Calculated properties

compound	symmetry	case	theory	out-of-plane displacement of outer silver atoms (positive away from the slab centre) [Å]	out-of-plane displacement of outer zinc atoms (positive away from the slab centre) [Å]
Ag2ZnSiO4	I-4	(110) surface, ending in half a plane of AgZn over O	r2SCAN meta-GGA	-0.68	-1.11